Computed values

When Mn$_{2}$CuSnGe [Pmma, #51] is calculated with r2SCAN, the tin 5p occupation number per atom is 3.0, the normalized first moment of the occupied Sn 5p projected density of states about E$_{F}$ is -3.54 eV, the germanium 4s occupation number per atom is 1.6, the normalized first moment of the occupied Ge 4s projected density of states about E$_{F}$ is -9.01 eV, the germanium 4p occupation number per atom is 3.2 and the normalized first moment of the occupied Ge 4p projected density of states about E$_{F}$ is -3.44 eV.